Computed values

| Formula | System | Theory | Remark | Result |
|---|---|---|---|---|
| a-SiO2 with an OH site density of 4.1 sites/nm² | (2,4-dimethylpentadienyl)(ethylcyclopentadienyl)ruthenium adsorbed on a full inhibitor layer of trimethoxy(propyl)silane (bound by Si(nPr)(OMe)3 + H* → SiC5H13O2* + CH4O; 2.8 per nm²), A = 1.45 nm² per cell | transition-state theory on optB88-vdW//r2SCAN+rVV10 | not checked against measurements; one patch of a glass that a learned potential made; the slab has a lower form; with estimated vibrations | log10 of the rate constant of molecular desorption in s⁻¹ (150 °C) 9.8; log10 of the rate constant of molecular desorption in s⁻¹ (250 °C) 11.5; log10 of the rate constant of molecular desorption in s⁻¹ (350 °C) 12.7 |
| clean Ru(0001) | (cyclopentadienyl)trimethoxohafnium adsorbed on a full inhibitor layer of butanethiol (bound by BuSH → C4H9S* + ½ H2; 5.7 per nm²), A = 1.57 nm² per cell | transition-state theory on optB88-vdW//r2SCAN+rVV10 | not checked against measurements; with estimated vibrations | log10 of the rate constant of molecular desorption in s⁻¹ (150 °C) 11.2; log10 of the rate constant of molecular desorption in s⁻¹ (250 °C) 12.6 |